Calculated properties

compound, space group, method, remark, energy relative to the P422 ordering [meV/atom]
PtNi3Ta8, No. 87, HSE06, doubtful: it includes the strain energy of another functional's geometry, 8.228